Calculations on Zn2Fe6S11 [C2] with r2SCAN yield a density ρ of 3.46 g/cc, an energy relative to the most stable decomposition products of 60 meV per atom and an atomization energy per atom of 3.92 eV atom⁻¹.

Calculations on GeSi2Te5 [P-1] with r2SCAN+rVV10 yield a density ρ of 4.76 g/cc, an energy relative to the most stable decomposition products of 44 meV per atom and an atomization energy per atom of 3.31 eV atom⁻¹.

With r2SCAN, we obtain for InNdSiO5 [P2_1/c] (spin polarization neglected) a density ρ of 6.01 g/cc.

Calculations on (KrF2)(ClF5) [P212121] with r2SCAN+rVV10 yield a density ρ of 3.02 g/cc, an energy relative to the most stable decomposition products of 14 meV per atom and an atomization energy per atom of 1.36 eV atom⁻¹.

With r2SCAN+rVV10, we obtain for WZrO5 [Pbcm] a density ρ of 6.64 g/cc, an energy relative to the most stable decomposition products of 80 meV per atom and an atomization energy per atom of 6.97 eV atom⁻¹.

Calculations on Mo2SnBa2N4 [P-1] with r2SCAN yield a density ρ of 5.78 g/cc, an energy relative to the most stable decomposition products of 89 meV per atom, an atomization energy per atom of 4.93 eV atom⁻¹ and a density of states at the Fermi energy of 0.23 per eV per atom.

In the lab, K2O (Fm-3m) shows a cohesive energy of 791 kJ/mol (atomization energy of the solid, per formula unit). In the lab, K2O (cubic, Fm-3m) shows a density of 2.32 g/cm³ (298 K). Calculations on potassium oxide (K2O) [P6_3/mmc] with r2SCAN yield a density ρ of 2.70 g/cc, an energy relative to the most stable decomposition products of 113 meV per atom and an atomization energy per atom of 2.57 eV atom⁻¹.

With r2SCAN+rVV10, we obtain for TaYF8 [P-1] a density ρ of 5.56 g/cc, an energy relative to the most stable decomposition products of -15 meV per atom and an atomization energy per atom of 5.90 eV atom⁻¹.

As measured, Sm3S4 (I-43d) has a density of 6.14 g/cm³. Calculations on Th3P4-type Sm3S4 with r2SCAN yield a density ρ of 6.31 g/cc, an energy relative to the most stable decomposition products of 54 meV per atom and a density of states at the Fermi energy of 0.66 per eV per atom.

With r2SCAN+rVV10, we obtain for Co2Ni [P-3m1] a density ρ of 9.30 g/cc, an energy relative to the most stable decomposition products of 36 meV per atom, an atomization energy per atom of 4.95 eV atom⁻¹ and a density of states at the Fermi energy of 0.80 per eV per atom.

Calculations on Ra2CaMoO6 [Fm-3m] with r2SCAN yield a density ρ of 7.43 g/cc and an atomization energy per atom of 5.66 eV atom⁻¹.

Calculations on CaAlGe3 [R-3m] with r2SCAN yield a density ρ of 4.23 g/cc, an energy relative to the most stable decomposition products of 39 meV per atom, an atomization energy per atom of 3.83 eV atom⁻¹ and a density of states at the Fermi energy of 0.06 per eV per atom.

With r2SCAN+U, we obtain for CoLiBr2F [Amm2] a density ρ of 4.10 g/cc and an energy relative to the most stable decomposition products of 255 meV per atom.

With r2SCAN+U, we obtain for NaFeGa4O8 [Pm] a density ρ of 5.40 g/cc and an energy relative to the most stable decomposition products of 8 meV per atom.

With r2SCAN, we obtain for Mg3MoN4 [P2/c] a density ρ of 4.59 g/cc, an energy relative to the most stable decomposition products of 102 meV per atom and an atomization energy per atom of 4.64 eV atom⁻¹.

Calculations on TiAlScSrO6 [P2_1/c] with r2SCAN yield a density ρ of 3.86 g/cc, an energy relative to the most stable decomposition products of 32 meV per atom and an atomization energy per atom of 6.59 eV atom⁻¹.

Calculations on Mn2Mg2C3 [C2/m] with r2SCAN yield a density ρ of 4.10 g/cc, an energy relative to the most stable decomposition products of 196 meV per atom, an atomization energy per atom of 4.51 eV atom⁻¹ and a density of states at the Fermi energy of 0.31 per eV per atom.

With r2SCAN+rVV10, we obtain for Sn4YCsS10 [P-1] a density ρ of 3.88 g/cc and an atomization energy per atom of 4.03 eV atom⁻¹.

Calculations on Sr2GeO3 [P3] with r2SCAN yield a density ρ of 4.95 g/cc, an energy relative to the most stable decomposition products of 46 meV per atom and an atomization energy per atom of 5.21 eV atom⁻¹.

Calculations on TaTiK2S4 [P6_3/mmc] with r2SCAN yield a density ρ of 4.45 g/cc, an energy relative to the most stable decomposition products of 72 meV per atom, an atomization energy per atom of 4.71 eV atom⁻¹ and a density of states at the Fermi energy of 0.16 per eV per atom.

Calculations on Ag2Zn3SiAs4 [P-1] with r2SCAN yield a density ρ of 5.96 g/cc, an energy relative to the most stable decomposition products of 74 meV per atom, an atomization energy per atom of 2.76 eV atom⁻¹ and a density of states at the Fermi energy of 0.23 per eV per atom.

With r2SCAN, we obtain for BaGeO2(SO4) [P21/m] a density ρ of 4.54 g/cc, an energy relative to the most stable decomposition products of 134 meV per atom and an atomization energy per atom of 4.99 eV atom⁻¹.

With r2SCAN, we obtain for rhombohedral CuLaO3 a density ρ of 7.24 g/cc and an atomization energy per atom of 5.54 eV atom⁻¹.

Calculations on PdMgSb2Te2 [P2_1] (spin polarization neglected) with r2SCAN+rVV10 yield a density ρ of 6.72 g/cc, an atomization energy per atom of 3.18 eV atom⁻¹ and a density of states at the Fermi energy of 0.249 per eV per atom.

Calculations on YBaGe2 [Pmmn] with r2SCAN yield a density ρ of 4.75 g/cc, an energy relative to the most stable decomposition products of 212 meV per atom, an atomization energy per atom of 4.12 eV atom⁻¹ and a density of states at the Fermi energy of 0.52 per eV per atom.

With r2SCAN+rVV10, we obtain for SbSe2 [C2/m] (spin polarization neglected) a density ρ of 5.46 g/cc and an atomization energy per atom of 2.97 eV atom⁻¹.

Calculations on SbICl6 [C2/m] with optB86b-vdW yield a density ρ of 3.06 g/cc and an energy relative to the most stable decomposition products of 57 meV per atom.

With r2SCAN, we obtain for Ni6TiGe [P4/mmm] a density ρ of 8.76 g/cc, an atomization energy per atom of 4.91 eV atom⁻¹ and a density of states at the Fermi energy of 0.328 per eV per atom.

With r2SCAN, we obtain for Ti3Si4 [Cmcm] a density ρ of 4.15 g/cc, an energy relative to the most stable decomposition products of 105 meV per atom, an atomization energy per atom of 5.26 eV atom⁻¹ and a density of states at the Fermi energy of 0.48 per eV per atom.

Calculations on Fe2Ni3O6 [C2/m] with r2SCAN+U yield a density ρ of 5.84 g/cc and an energy relative to the most stable decomposition products of 72 meV per atom.

Calculations on RhBa3As3 [C2/m] (spin polarization neglected) with r2SCAN yield a density ρ of 5.62 g/cc, an atomization energy per atom of 4.04 eV atom⁻¹ and a density of states at the Fermi energy of 0.203 per eV per atom.

Calculations on Ti2HgTe4 [Fd-3m] with r2SCAN yield a density ρ of 6.41 g/cc, an energy relative to the most stable decomposition products of 78 meV per atom, an atomization energy per atom of 3.33 eV atom⁻¹ and a density of states at the Fermi energy of 0.41 per eV per atom.